InPbClI2 (Cmcm), sheet, 1 layer / LDA / E_vac − E_CBM: 3.77 eV
(112̄0) ordered GeSe₀.₅Te₀.₅ surface (#160), 6.1 Å thick film / vdW-DF3-opt2 / E_vac − E_CBM: 4.49 eV
sodium silver chloride (Na₂AgCl₃) (#71), (001) surface, 11.7 Å thick film / PBEsol+D3(BJ) / E_vac − E_CBM: 2.12 eV
(100) HfCu₂S₂Se surface (#12), 9.2 Å thick film / HSE06 / E_vac − E_CBM: 3.38 eV
monoclinic NaSbS2 (C2/c), (001) surface, 5.7 Å film / r²SCAN / E_vac − E_CBM: 3.83 eV
chromia, (010) slab, thickness ~8 Å, Al replacing the outermost Cr atoms / r²SCAN / E_vac − E_CBM: 3.68 eV
GeSb2Te4, sheet / HSE06 (remark: doubtful) / E_vac − E_CBM: 4.85 eV
indium bismuth selenide (InBiSe₂) (#160), (112̄0) surface, 6.3 Å thick film / GGA-PBEsol / E_vac − E_CBM: 4.00 eV